First-principles data

Formula	Symmetry	Case	Theory	Work function [eV]
Y2Co2Al	Immm	(112)-oriented surface	r²SCAN	3.53